Calculated properties

1. Cs2BeH4 (C2/m): r2SCAN+rVV10 calculated E<sub>gap</sub> 4.20 eV
2. monoclinic BiThO<sub>3</sub>(IO<sub>3</sub>) (P2<sub>1</sub>/c, #14): r2SCAN+D4 calculated E<sub>gap</sub> 2.94 eV
3. NaGaTeS (Cc): r2SCAN+rVV10 calculated E<sub>gap</sub> 1.88 eV
4. RbTl2F3 (I4/mmm): DFT-HSE06 calculated E<sub>gap</sub> 3.72 eV
5. rhombohedral Li<sub>3</sub>MgPdAu<sub>3</sub> (R-3m, #166): DFT-r2SCAN calculated E<sub>gap</sub> 0.00 eV
6. LaB3O6 (C2/c): DFT-r2SCAN calculated E<sub>gap</sub> 5.43 eV
7. orthorhombic Rb<sub>2</sub>PdO<sub>2</sub> (Immm, #71): DFT-r2SCAN calculated E<sub>gap</sub> 1.49 eV
8. triclinic Mg<sub>2</sub>ZnTeO<sub>6</sub> (P1, #1): PBE0 calculated E<sub>gap</sub> 5.24 eV